bare Rh(111) surface, ordered monolayer of the phosphonic acid C11H25O4P (R-PO(OH)2 → RPO3H* + ½ H2, R = 11-hydroxyundecyl), 4.02 molecules per square nanometre, with 1 in the computational cell by rev-vdW-DF2 (remark: not checked against measurements) => reaction energy per molecule relative to the uncoated surface and gas-phase molecules (negative = favorable) -2.42 eV, area-normalised energy of reaction between the uncoated substrate and the vapour (negative when exothermic) -9.7 eV/nm², bare-substrate work function 5.46 eV